Simulation summary

[r²SCAN+U] rhombohedral Mn3SbP6O24 (space group R3): mean Bader charge on manganese atoms = 2.17 e, mean Bader charge on antimony atoms = 3.32 e, mean Bader charge on phosphorus atoms = 3.90 e, mean Bader charge on oxygen atoms = -1.39 e
[r2SCAN] cotunnite-type thorium oxide: mean Bader charge on thorium atoms = 2.75 e, mean Bader charge on oxygen atoms = -1.38 e
[r2SCAN] trigonal Cs3BiAs2O8 (space group P-3m1): mean Bader charge on cesium atoms = 0.88 e, mean Bader charge on bismuth atoms = 2.17 e, mean Bader charge on arsenic atoms = 2.77 e, mean Bader charge on oxygen atoms = -1.29 e
[r2SCAN] orthorhombic Zn4AuIrLa2 (space group Amm2): mean Bader charge on lanthanum atoms = 1.45 e, mean Bader charge on iridium atoms = -1.46 e, mean Bader charge on gold atoms = -1.21 e, mean Bader charge on zinc atoms = -0.06 e
[r2SCAN] NiCuZn (space group I4mm): mean Bader charge on nickel atoms = -0.16 e, mean Bader charge on copper atoms = -0.05 e, mean Bader charge on zinc atoms = 0.21 e
[r2SCAN] rhombohedral SrHfO3 (strontium hafnate) (space group R-3c): mean Bader charge on strontium atoms = 1.62 e, mean Bader charge on hafnium atoms = 2.69 e, mean Bader charge on oxygen atoms = -1.44 e
[r2SCAN] hexagonal RhTa3Zr2 (space group P63/mmc): mean Bader charge on zirconium atoms = 1.33 e, mean Bader charge on tantalum atoms = -0.23 e, mean Bader charge on rhodium atoms = -1.95 e
[r2SCAN] monoclinic InAu2Mg (space group Pm): mean Bader charge on magnesium atoms = 1.61 e, mean Bader charge on gold atoms = -1.15 e, mean Bader charge on indium atoms = 0.69 e
[r²SCAN+rVV10] triclinic C6H18CoHgN4S5Sb2 (space group P-1): mean Bader charge on sulfur atoms = -0.86 e
[r²SCAN+rVV10] Rb3La2CeS6 (space group C2/m): mean Bader charge on rubidium atoms = 0.80 e, mean Bader charge on lanthanum atoms = 1.92 e, mean Bader charge on cerium atoms = 1.89 e, mean Bader charge on sulfur atoms = -1.36 e
[r²SCAN+rVV10] FrKI2 (space group R-3m): mean Bader charge on francium atoms = 0.81 e, mean Bader charge on potassium atoms = 0.83 e, mean Bader charge on iodine atoms = -0.82 e
[r²SCAN+U] orthorhombic NiMg2O3 (space group Immm): mean Bader charge on magnesium atoms = 1.75 e, mean Bader charge on nickel atoms = 1.25 e, mean Bader charge on oxygen atoms = -1.58 e
[r²SCAN+rVV10] monoclinic PaLa2Na2Se6 (space group C2/m): mean Bader charge on sodium atoms = 0.86 e, mean Bader charge on lanthanum atoms = 1.84 e, mean Bader charge on protactinium atoms = 2.11 e, mean Bader charge on selenium atoms = -1.25 e
[r2SCAN] tetragonal InCuPd2 (space group P4/mmm): mean Bader charge on palladium atoms = -0.44 e, mean Bader charge on copper atoms = 0.13 e, mean Bader charge on indium atoms = 0.74 e
[r2SCAN] orthorhombic InCu2Pd3 (space group Cmmm): mean Bader charge on palladium atoms = -0.38 e, mean Bader charge on copper atoms = 0.21 e, mean Bader charge on indium atoms = 0.73 e
[r2SCAN] orthorhombic NpK2RbO5 (space group Immm): mean Bader charge on rubidium atoms = 0.87 e, mean Bader charge on potassium atoms = 0.85 e, mean Bader charge on neptunium atoms = 2.88 e, mean Bader charge on oxygen atoms = -1.09 e
[r2SCAN] orthorhombic NbAm2InO7 (space group Imma): mean Bader charge on indium atoms = 1.99 e, mean Bader charge on americium atoms = 2.10 e, mean Bader charge on niobium atoms = 2.90 e, mean Bader charge on oxygen atoms = -1.30 e
[r2SCAN] tetragonal Sr3GeO5 (space group I4/mcm): mean Bader charge on strontium atoms = 1.60 e, mean Bader charge on germanium atoms = 2.36 e, mean Bader charge on oxygen atoms = -1.43 e
[r2SCAN] Pt3AuZn6 (space group P21/m): mean Bader charge on platinum atoms = -0.83 e, mean Bader charge on gold atoms = -0.63 e, mean Bader charge on zinc atoms = 0.52 e
[r2SCAN] Rh3BiTe (space group Pmc21): mean Bader charge on rhodium atoms = -0.29 e, mean Bader charge on bismuth atoms = 0.59 e, mean Bader charge on tellurium atoms = 0.28 e
[r2SCAN] orthorhombic AgRh2Y6 (space group Immm): mean Bader charge on yttrium atoms = 1.15 e, mean Bader charge on rhodium atoms = -2.33 e, mean Bader charge on silver atoms = -2.24 e
[r2SCAN] LaNiCuAl (space group R3m): mean Bader charge on lanthanum atoms = 1.38 e, mean Bader charge on nickel atoms = -1.49 e, mean Bader charge on copper atoms = -1.09 e, mean Bader charge on aluminum atoms = 1.21 e
[r2SCAN] triclinic Zn4Cu7Mn (space group P-1): mean Bader charge on manganese atoms = 0.63 e, mean Bader charge on copper atoms = -0.18 e, mean Bader charge on zinc atoms = 0.15 e
[r2SCAN] orthorhombic GaAu3Zr2 (space group Fmmm): mean Bader charge on zirconium atoms = 1.50 e, mean Bader charge on gold atoms = -1.02 e, mean Bader charge on gallium atoms = 0.06 e